An O atom (bonded to 4 In at 2.12 to 2.38 Å) (the higher in coupling of 2 such) in amorphous ternary oxide containing indium and zinc in a mole ratio of 5 to 1 (non-defective cell, melt-quench realization 7) was studied in HSE06 on r2SCAN geometries (remark: such values missed their lab check; a learned potential made the glass), where its electric quadrupole coupling constant C_Q of the O-17 nucleus equals -1.35 MHz.
Within r2SCAN, an O atom (bonded to 2 In and 1 Ga at 1.91 to 2.13 Å) in amorphous ternary oxide containing indium and gallium in a mole ratio of 1 to 1 (non-defective cell, melt-quench realization 5) (remark: such values missed their lab check; a learned potential made the glass) is found to have an electric quadrupole coupling constant C_Q of the O-17 nucleus of 5.97 MHz and a η_Q of 0.16.
An O atom (bonded to 2 In and 2 Zn; 3.96 Å from the defect) at two interstitial H from a split H2 (charge 0; as one H on metal and a hydroxyl; the metals nearest to either H are Zn at 1.7 Å, Zn at 1.8 Å, In at 2.7 Å, Zn at 2.7 Å and Zn at 2.7 Å) in In-Ga-Zn oxide (amorphous, 5:1:6 metal atomic ratio) was studied in LAK on r2SCAN geometries (remark: such values missed their lab check; a learned potential made the glass), where its electric quadrupole coupling constant C_Q of the O-17 nucleus equals 3.00 MHz.
An O atom (bonded to 1 In and 2 Ga; 3.22 Å from the defect) at an O vacancy (charge 0; the missing O was bonded to 1 In and 2 Ga; nearest metals Ga at 1.6 Å, In at 1.7 Å, Ga at 2.2 Å, Zn at 2.9 Å and In at 3.1 Å) in In-Ga-Zn oxide (amorphous, 2:3:1 metal atomic ratio) was studied in LAK on r2SCAN geometries (remark: such values missed their lab check; a learned potential made the glass), where its electric quadrupole coupling constant C_Q of the O-17 nucleus equals 4.73 MHz.
Within LAK on r2SCAN geometries, an O atom (bonded to 1 In, 1 Ga and 2 Zn; 3.70 Å from the defect) at interstitial H (charge -1; as a hydroxyl; nearest metals Ga at 2.5 Å, In at 2.6 Å, Zn at 2.6 Å, Zn at 3.0 Å and In at 3.1 Å) in In-Ga-Zn oxide (amorphous, 3:2:1 metal atomic ratio) (remark: such values missed their lab check; a learned potential made the glass; it may ionize in a larger cell; metals trap two of the electrons, and in HSE06 such forms are almost never as stable as charge +1; includes a lasting rearrangement of the glass) is found to have an electric quadrupole coupling constant C_Q of the O-17 nucleus of 2.35 MHz.
An O atom (bonded to 1 In, 1 Ga and 1 Zn; to 1 In, 2 Ga and 1 Zn without the defect; 2.32 Å from the defect) at an O vacancy with one H 2.2 Å away (charge -1; as H on metal; the missing O was bonded to 1 In and 2 Ga; the metals nearest to the vacant site are Ga at 1.0 Å, Ga at 1.8 Å, In at 2.7 Å, In at 3.0 Å and Zn at 3.4 Å) in In-Ga-Zn oxide (amorphous, 2:1:1 metal atomic ratio) was studied in r2SCAN (remark: such values missed their lab check; a learned potential made the glass; metals trap two of the electrons, and in HSE06 such forms are almost never as stable as charge +1), where its electric quadrupole coupling constant C_Q of the O-17 nucleus equals 3.34 MHz and its η_Q equals 0.20.
An O atom (bonded to 1 In and 3 Zn; 3.03 Å from the defect) at an O vacancy with one H 3.6 Å away (charge -1; as H on metal; the missing O was bonded to 2 In and 2 Zn; the metals nearest to the vacant site are In at 1.8 Å, In at 2.1 Å, Zn at 2.3 Å, Zn at 2.4 Å and In at 3.5 Å) in amorphous In-Ga-Zn oxide (In:Ga:Zn = 1:1:4) was studied in LAK on r2SCAN geometries (remark: such values missed their lab check; a learned potential made the glass; it may ionize in a larger cell; metals trap two of the electrons, and in HSE06 such forms are almost never as stable as charge +1; the sign means little, as η is near 1), where its electric quadrupole coupling constant C_Q of the O-17 nucleus equals -1.79 MHz.
Within LAK on r2SCAN geometries, an O atom (bonded to 2 In and 1 Ga; 2.63 Å from the defect) at an O vacancy holding two H (charge 0; as two H on metals; the missing O was bonded to 3 In and 1 Zn; nearest metals In at 2.2 Å, Zn at 2.2 Å, In at 2.3 Å, In at 2.5 Å and Ga at 3.2 Å) in In-Ga-Zn oxide (amorphous, 4:1:1 metal atomic ratio) (remark: such values missed their lab check; a learned potential made the glass) is found to have an electric quadrupole coupling constant C_Q of the O-17 nucleus of 2.77 MHz.
An O atom (bonded to 2 Ga and 1 Zn at 1.83 to 2.02 Å) in amorphous In-Ga-Zn oxide (In:Ga:Zn = 1:2:1) (defect-free, quenched sample 6) was studied in HSE06 on r2SCAN geometries (remark: such values missed their lab check; a learned potential made the glass), where its electric quadrupole coupling constant C_Q of the O-17 nucleus equals 5.49 MHz.
Within r2SCAN, an O atom (bonded to 3 Ga; to 4 Ga without the defect; 3.89 Å from the defect) at interstitial H (charge -1; as H on metal; nearest metals Ga at 1.6 Å, Zn at 2.4 Å, Ga at 2.8 Å, Zn at 2.9 Å and Ga at 3.0 Å) in In-Ga-Zn oxide (amorphous, 1:4:1 metal atomic ratio) (remark: such values missed their lab check; a learned potential made the glass; usually not the lowest form at this charge) is found to have an electric quadrupole coupling constant C_Q of the O-17 nucleus of -4.27 MHz and a η_Q of 0.58.
An O atom (bonded to 3 In and 1 Zn at 2.02 to 2.26 Å) in amorphous In-Ga-Zn oxide (In:Ga:Zn = 3:1:1) (defect-free, quenched sample 7) was studied in HSE06 on r2SCAN geometries (remark: such values missed their lab check; a learned potential made the glass), where its electric quadrupole coupling constant C_Q of the O-17 nucleus equals 2.32 MHz.
An O atom (bonded to 4 Zn; 2.82 Å from the defect) at an O vacancy holding one H (charge +1; as H on metal; the missing O was bonded to 1 Ga and 3 Zn; nearest metals Ga at 1.8 Å, Zn at 2.0 Å, Zn at 2.3 Å, Zn at 3.1 Å and Ga at 3.4 Å) in amorphous ternary oxide containing gallium and zinc in a mole ratio of 1 to 2 was studied in HSE06 on r2SCAN geometries (remark: such values missed their lab check; a learned potential made the glass; includes a lasting rearrangement of the glass), where its electric quadrupole coupling constant C_Q of the O-17 nucleus equals 1.37 MHz.
Within r2SCAN, an O atom (bonded to 3 Ga; 3.53 Å from the defect) at interstitial H (charge -1; as H on metal; nearest metals Ga at 1.5 Å, Ga at 2.3 Å, Ga at 2.9 Å, Ga at 3.3 Å and In at 3.4 Å) in amorphous In-Ga oxide (In:Ga = 1:5) (remark: such values missed their lab check; a learned potential made the glass; usually not the lowest form at this charge) is found to have an electric quadrupole coupling constant C_Q of the O-17 nucleus of 4.97 MHz and a η_Q of 0.49.
An O atom (bonded to 1 In, 1 Ga and 1 Zn; 3.28 Å from the defect) at interstitial H (charge -1; as a hydroxyl; nearest metals Ga at 2.6 Å, Ga at 2.7 Å, In at 2.9 Å, Ga at 3.0 Å and Ga at 3.4 Å) in InGaZnO4 (amorphous) was studied in LAK on r2SCAN geometries (remark: such values missed their lab check; a learned potential made the glass; metals trap two of the electrons, and in HSE06 such forms are almost never as stable as charge +1; includes a lasting rearrangement of the glass), where its electric quadrupole coupling constant C_Q of the O-17 nucleus equals 5.08 MHz.
An O atom (bonded to 2 In, 1 Ga and 1 Zn; 2.88 Å from the defect) at interstitial H (charge -1; as H on metal; nearest metals Ga at 1.6 Å, In at 2.1 Å, In at 2.9 Å, Zn at 3.4 Å and Ga at 3.7 Å) in In-Ga-Zn oxide (amorphous, 2:1:3 metal atomic ratio) was studied in HSE06 on r2SCAN geometries (remark: such values missed their lab check; a learned potential made the glass; usually not the lowest form at this charge; includes a lasting rearrangement of the glass), where its electric quadrupole coupling constant C_Q of the O-17 nucleus equals -2.60 MHz.
Within HSE06 on r2SCAN geometries, an O atom (bonded to 2 Ga and 1 Zn at 1.81 to 2.08 Å) in amorphous Ga-Zn oxide (Ga:Zn = 5:1) (defect-free, quenched sample 6) (remark: such values missed their lab check; a learned potential made the glass) is found to have an electric quadrupole coupling constant C_Q of the O-17 nucleus of 4.83 MHz.
Within HSE06 on r2SCAN geometries, an O atom (bonded to 3 In; 3.87 Å from the defect) at interstitial H (charge +1; as a hydroxyl; nearest metals In at 2.7 Å, In at 2.7 Å, In at 2.9 Å, Zn at 3.1 Å and In at 3.1 Å) in In-Ga-Zn oxide (amorphous, 10:1:1 metal atomic ratio) (remark: such values missed their lab check; a learned potential made the glass) is found to have an electric quadrupole coupling constant C_Q of the O-17 nucleus of 5.41 MHz.
An O atom (bonded to 2 In, 1 Ga and 1 Zn; 2.76 Å from the defect) at interstitial H (charge -1; as a hydroxyl; nearest metals Zn at 2.6 Å, Zn at 2.7 Å, In at 2.7 Å, Ga at 3.0 Å and Zn at 3.2 Å) in In-Ga-Zn oxide (amorphous, 2:1:2 metal atomic ratio) was studied in HSE06 on r2SCAN geometries (remark: such values missed their lab check; a learned potential made the glass; it may ionize in a larger cell; metals trap two of the electrons, and in HSE06 such forms are almost never as stable as charge +1; includes a lasting rearrangement of the glass), where its electric quadrupole coupling constant C_Q of the O-17 nucleus equals 2.38 MHz.
An O atom (bonded to 2 In and 2 Zn; 3.83 Å from the defect) at an O vacancy (charge +2; the missing O was bonded to 1 In and 3 Zn; nearest metals Zn at 1.8 Å, Zn at 2.0 Å, In at 2.7 Å, Zn at 2.7 Å and In at 3.3 Å) in amorphous In-Zn oxide (In:Zn = 2:1) was studied in r2SCAN (remark: such values missed their lab check; a learned potential made the glass), where its electric quadrupole coupling constant C_Q of the O-17 nucleus equals -2.85 MHz and its η_Q equals 0.57.
Within HSE06 on r2SCAN geometries, an O atom (bonded to 3 Ga; 3.18 Å from the defect) at an O vacancy (charge +2; the missing O was bonded to 3 Ga; nearest metals Ga at 1.6 Å, Ga at 2.1 Å, Ga at 2.2 Å, Ga at 3.1 Å and Ga at 3.3 Å) in amorphous Ga2O3 (remark: such values missed their lab check; a learned potential made the glass; includes a lasting rearrangement of the glass) is found to have an electric quadrupole coupling constant C_Q of the O-17 nucleus of 3.90 MHz.
Within HSE06 on r2SCAN geometries, an O atom (bonded to 4 In; 3.40 Å from the defect) at interstitial H (charge +1; as a hydroxyl; nearest metals In at 2.5 Å, In at 2.6 Å, In at 2.6 Å, In at 3.0 Å and In at 3.4 Å) in In2O3 (amorphous) (remark: such values missed their lab check; a learned potential made the glass) is found to have an electric quadrupole coupling constant C_Q of the O-17 nucleus of 5.77 MHz.
An O atom (bonded to 2 In and 2 Zn; 3.48 Å from the defect) at an O vacancy (charge +2; the missing O was bonded to 2 In and 2 Zn; nearest metals In at 2.4 Å, In at 2.5 Å, Zn at 2.5 Å, Zn at 2.9 Å and Zn at 2.9 Å) in amorphous ternary oxide containing indium and zinc in a mole ratio of 1 to 3 was studied in r2SCAN (remark: such values missed their lab check; a learned potential made the glass), where its electric quadrupole coupling constant C_Q of the O-17 nucleus equals 4.97 MHz and its η_Q equals 0.17.
An O atom (bonded to 4 Zn; 3.10 Å from the defect) at an O vacancy holding one H (charge +1; as H on metal; the missing O was bonded to 4 Zn; nearest metals Zn at 1.9 Å, Zn at 1.9 Å, Zn at 2.0 Å, Zn at 2.5 Å and Zn at 3.5 Å) in amorphous ternary oxide containing indium and zinc in a mole ratio of 1 to 2 was studied in r2SCAN (remark: such values missed their lab check; a learned potential made the glass; the sign means little, as η is near 1), where its electric quadrupole coupling constant C_Q of the O-17 nucleus equals 2.01 MHz and its η_Q equals 0.98.
Within HSE06 on r2SCAN geometries, an O atom (neighbours Ga at 1.83 Å (which has 4 O), Zn at 1.87 Å (3 O), Ga at 1.87 Å (5 O); 2.49 Å from the defect) at interstitial H (charge -1; as H on metal; nearest metals Ga at 1.6 Å, Zn at 1.9 Å, Ga at 3.0 Å, Ga at 3.3 Å and Ga at 3.6 Å) in amorphous ternary oxide containing gallium and zinc in a mole ratio of 2 to 1 (remark: such values missed their lab check; a learned potential made the glass; usually not the lowest form at this charge; includes a lasting rearrangement of the glass) is found to have an electric quadrupole coupling constant C_Q of the O-17 nucleus of 4.46 MHz and a η_Q of 0.27.